DFT results

Crystal; Space group; System; Functional; Remark; Result
TaNbCN; P3m1; neutral nitrogen-site vacancy (V_{N}), 36-site supercell; DFT (PBEsol); -; N(E) within ~0.4 eV of EF 0.482 states/eV per atom
TiNiSi2; Pmmm; vanadium atom occupying a titanium lattice site, 1-in-8 replacement; DFT (PBEsol); -; N(E) within ~0.4 eV of EF 0.534 states/eV per atom
Rh3Co4Ru5; C2; -; DFT (PBE); -; "N(E) within ~0.4 eV of EF 1.141 states/eV per atom; spin polarization P close to the Fermi level -3.25 %; largest on-site spin moment 1.349 μ_B"
Hf3CN2; P6322; selenium atom occupying a nitrogen lattice site (Se_{N}) (site 1 of 2), 8.33% Se-doped; r2SCAN meta-GGA; -; N(E) within ~0.4 eV of EF 0.240 states/eV per atom
Zr2CS MAX phase; P63/mmc; -; r2SCAN meta-GGA; -; N(E) within ~0.4 eV of EF 0.208 states/eV per atom
HfZrVRe3; P63mc; -; DFT-LDA; -; N(E) within ~0.4 eV of EF 0.817 states/eV per atom
MoAl5; C2/c; -; DFT-LDA; -; N(E) within ~0.4 eV of EF 0.248 states/eV per atom
NbW2Mo2; I4mm; -; WC; -; N(E) within ~0.4 eV of EF 0.455 states/eV per atom
CrTiCN; R3m; +2% biaxial strain in the (0001) plane; r2SCAN meta-GGA; not the ground state; "N(E) within ~0.4 eV of EF 0.326 states/eV per atom; spin polarization P close to the Fermi level 39.38 %; largest on-site spin moment 2.442 μ_B"
Ni; Fm-3m; Ru substituting for Ni, 1 in 27; DFT (PBE); -; "N(E) within ~0.4 eV of EF 1.512 states/eV per atom; spin polarization P close to the Fermi level -59.14 %; largest on-site spin moment 1.105 μ_B"
TiMo2TaS8; Pmm2; phosphorus atom occupying a sulfur lattice site (P_{S}) (next to 1 Mo and 2 Ti), 1-in-32 replacement; r2SCAN+D3(BJ); -; N(E) within ~0.4 eV of EF 0.379 states/eV per atom
LaHg2; P6/mmm; calcium atom occupying a lanthanum lattice site (Ca_{La}), doped at 1 in 12, biaxially strained by -3% in the (0001) plane; DFT (PBE); -; N(E) within ~0.4 eV of EF 0.792 states/eV per atom